Cr7O32SSr8 in No. 1, (0 1 1) facet, NSP calculation by r2SCAN meta-GGA => surface energy σ 0.4 J m⁻²
In2MoO6 in P42/mnm, (211) surface by r2SCAN meta-GGA => surface energy σ 0.9 J m⁻²